First-principles data

Formula; Space group; System; Method; Remark; Bader charge of the Ar atom in charge state +4 [e]
α-Ga2O3; R-3c; interstitial Ar; r²SCAN; "the guest may have taken a host atom's site; this charge state isn't settled"; 0.02